Computed values

compound; space group; case; functional; remark; result
zinc-blende BeS; F-43m; Br substituting for S, 3.7% Br; DFT-HSE06; doubtful; "net spin magnetic moment per cell 0.000 μ_B; largest on-site spin moment 0.000 μ_B"
monoclinic LaTaO4; P2_1/c; point defect Ce_La, substitution level 1/4; DFT-PBEsol; -; "a-axis length 7.623 Å; b-axis length 5.502 Å; c-axis lattice parameter 7.771 Å; mean dopant-site bond length (CN = 8) 2.488 Å; per-atom volume change ΔV/V_0 -0.622 %"